1. low-density a-InGaZnO4 containing one V_O, ρ = 5.53 g cm⁻³, number of atoms: 168, sample index: 6, Fermi level: CBM, reference: ½O2: HSE (remark: a learned potential made the glass; not checked against measurements; corrected for the glass's own relaxation) defect formation energy at the lowest-energy site, q = +2 2.43 eV